When tetragonal FeCo2Ni in P4/mmm, no. 123 is calculated with EAM (force field), the B0 is 161 GPa.
When trigonal TaSiC2 in P3m1, no. 156 is calculated with PET-MAD-S 1.6 (machine-learned potential), the B0 is 208 GPa.